Simulation summary

| Compound | Space group | Theory | Result |
|---|---|---|---|
| tetragonal WFeRhPt | I4̄m2 | r²SCAN | absorption cross section per particle volume (C_abs/V) for a small sphere immersed in water, 400 to 700 nm 7.7 μm²/μm³; absorption cross section per particle volume (C_abs/V) for a small sphere immersed in water, 700 to 1350 nm 3.5 μm²/μm³ |
| Sc2TiCo3 | Cmmm | r²SCAN | volume scaling exponent of the magnetic moment 1.98; B 118 GPa |
| monoclinic Hf₃Sn₂S₈ | C2/m | r²SCAN | distance to the convex hull 64 meV atom⁻¹; E_coh 5.13 eV per atom; density 5.28 g/cc; ΔEf with SOC -1.340 eV per atom |
| monoclinic W₅Mo₇ | C2/m | r²SCAN | average imaginary part of the interband relative permittivity (800–2500 nm) 21 |